DFT results

Compound	Space group	System	Method	Remark	Result
Ag2AuIn	P4/mmm	-	DFT-PBEsol	-	DOS near EF (about ±0.4 eV) 0.295 states/eV per atom; ω_max(Γ) of the simulation cell 164.6 cm⁻¹
GdInPd2	Immm	-	PBEsol+U	-	DOS near EF (about ±0.4 eV) 0.564 states/eV per atom; spin polarization near EF 2.50 %; maximum local spin moment 6.930 Bohr magnetons
ordered BaZn0.25Cd0.75Sn	Imm2	-	DFT-PBEsol	-	DOS near EF (about ±0.4 eV) 0.368 states/eV per atom; arithmetic mean of the Voigt and Reuss shear moduli 24.34 GPa; isotropic Young's modulus in the Voigt–Reuss–Hill (VRH) scheme 59.52 GPa; ω_max(Γ) of the simulation cell 164.3 cm⁻¹; Poisson's ratio (Hill) 0.223; aggregate compressional wave velocity VP 3.337 km/s
In7Ni4Sn	P-43m	-	DFT-r2SCAN	doubtful	DOS near EF (about ±0.4 eV) 0.439 states/eV per atom; NiSn2–NiIn2 mixing energy (Fm-3m endmembers as reference) -6.229 meV/atom
Pt6SnPb5	R32	-1.5% biaxial strain in the (0001) plane	DFT-PBEsol	-	DOS near EF (about ±0.4 eV) 0.442 states/eV per atom; ΔE vs. the undeformed cell 6.546 meV/atom; average in-plane stress (tensile positive) -3.254 GPa
MnSe8V3	P-3m1	-	DFT-HSE06	-	DOS near EF (about ±0.4 eV) 0.286 states/eV per atom; spin polarization near EF 56.53 %; maximum local spin moment 3.614 Bohr magnetons
RuGe	Pm-3m	-	vdW-DF3-opt1	-	DOS near EF (about ±0.4 eV) 0.244 states/eV per atom
Co2NiRuSi8	P4/mmm	+3% biaxial strain in (001), no Poisson relaxation	mBEEF	-	DOS near EF (about ±0.4 eV) 0.377 states/eV per atom
BGaNbTa	Cm	-	DFT-r2SCAN	-	DOS near EF (about ±0.4 eV) 0.323 states/eV per atom; ω_max(Γ) of the simulation cell 713.1 cm⁻¹; Ta2GaB–Nb2GaB mixing energy (R3m endmembers as reference) -1.048 meV/atom
W5AlN6	P3m1	-	rMS-RPBEl	-	DOS near EF (about ±0.4 eV) 0.559 states/eV per atom
C2PbSi8Sn	P1	-	TM	-	DOS near EF (about ±0.4 eV) 0.151 states/eV per atom
BaSe2Te	P4mm	-	DFT-r2SCAN	-	DOS near EF (about ±0.4 eV) 0.185 states/eV per atom
Hf4SnPbAs6	I-42m	+1.6% biaxial strain in the (100) plane	optB88-vdW	doubtful	DOS near EF (about ±0.4 eV) 0.411 states/eV per atom
Bi2S3SbSc6	C2/m	-	DFT-r2SCAN	-	DOS near EF (about ±0.4 eV) 0.474 states/eV per atom
Ag10InSn	C2/m	biaxially strained by +3% in the (001) plane	DFT-PBEsol	-	DOS near EF (about ±0.4 eV) 0.263 states/eV per atom; average in-plane stress (tensile positive) 1.279 GPa
PbSn2Te3	P6_322	-	HSE03	-	DOS near EF (about ±0.4 eV) 0.133 states/eV per atom